monoclinic Cu₃AgHf₂P₄ (space group Cm) | r²SCAN | enthalpy of formation: -0.61 eV per atom
(101̄0) rhombohedral Mg₄AuZn₃ surface (space group R3̄m), slab thickness = 5.3 Å | HSE (remark: doubtful: it includes the strain energy of another functional's geometry) | surface formation energy: 0.75 J/m^2